First-principles data

## Nb3TiSi8 (Cm)
MACE-MPA-0 (machine-learned potential) results
polycrystalline transverse sound velocity: 3.842 km/s
Debye temperature (elastic): 520.9 K

## Cs2AsBr5 (I4mm)
r2SCAN meta-GGA results
electron effective mass: 0.79 mₑ

## CuRb2KO2 (I4/mmm)
DFT (PBEsol) results
ΔE_f: -1.0 eV/atom

## Ag3Na3Sb2 (R-3m)
DFT (PBEsol) results
average volume per atom: 25 Å³ per atom

## Sn3Hg5Se8 (R-3m)
r2SCAN meta-GGA results
N(E) within ~0.4 eV of E_F: 0.284 states/eV per atom

## Ag2Sr2PAs (Amm2)
r2SCAN meta-GGA results
cell parameter a: 8.347 Å
b-axis length: 4.475 Å
length of lattice vector c: 7.749 Å
density ρ: 5.700 g cm⁻³
mean nearest-neighbour distance: 2.823 Å
average distance from Sr to its 12 nearest neighbors: 3.321 Å

## AlBNP (Pmm2), -3% biaxial strain in the (010) plane
DFT (PBEsol) results
remark: without LO-TO splitting
highest phonon wavenumber at q = 0 (without LO–TO splitting): 860 cm^-1

## AlV2 (Cmcm), +1% biaxial strain in the (010) plane
r2SCAN meta-GGA results
lowest q = 0 optical phonon frequency ν_opt (minus sign if imaginary): 154.6 cm^-1

## CaMg2Ag2 (I4/mmm), +1% biaxial strain in the (100) plane
SCAN results
N(E) within ~0.2 eV of E_F: 0.460 states/eV per atom

## PdNi2AgSn2 (Cmmm)
AM05 results
N(E) within ~0.2 eV of E_F: 0.497 states/eV per atom

## MnCu (P4/mmm)
OFR2 results
theoretical energy band gap: 0.0 eV

## In2ZnTi2Zr (I4/mmm)
PET-OMat-S (machine-learned potential) results
average volume per atom: 19 Å³ per atom

## ZnPd2Au (P4/mmm)
DFT (PBEsol) results
remark: doubtful
average Fermi velocity: 4.636 10⁵ m/s

## InCsBr2 (R-3m)
HSE06 hybrid DFT results
theoretical energy band gap: 3.4 eV

## GaV4Ge (P4/mmm), +2% biaxial strain in the (001) plane, other dimensions held
HSE06 hybrid DFT results
N(E) within ~0.2 eV of E_F: 0.421 states/eV per atom
strain-induced change in total energy: 14.33 meV/atom
mean biaxial stress (tension positive): 8.139 GPa

## Zn5S4Te (I-4)
HSE06+BSE results
589 nm refractive index with excitonic contributions included: 2.770